| Compound | Symmetry | System | Method | Remark | Result |
|---|---|---|---|---|---|
| Cs4SSe | #166 | - | HLE17 | - | conduction-band effective mass 0.41 m_0 |
| Cd2Zn3S2Se3 | #160 | +2% biaxial strain in the (11-20) plane | HSE06 hybrid DFT | without LO-TO splitting | highest phonon wavenumber at q = 0 (without LO–TO splitting) 311 cm⁻¹ |
| AuZn5 | #189 | at 10 GPa | TM | doubtful: the cell isn't fully relaxed | density of electronic states g(E) within roughly 0.2 eV on either side of the Fermi level 0.149 states/eV per atom |
| Ba4SSe3 | #123 | - | PET-OMAD-S (machine-learned potential) | without LO-TO splitting | highest phonon wavenumber at q = 0 (without LO–TO splitting) 190 cm⁻¹ |